DFT results

interstitial O near the SiO2/4H-SiC interfaces on both polar faces, 4.9 Å into the 4H-SiC from interface 2, the C face, (000-1), of 4H-SiC against SiO2, bonded to 1 C + 2 Si at charge +2, bonded to 3 Si at charge -2; HISS (remark: one site in one model; one charge is only metastable; the same calculation in HSE06 missed its lab check); transition level above valence band of 4H-SiC (+2/+1) -0.25 eV; transition level above valence band of 4H-SiC (0/-1) 3.90 eV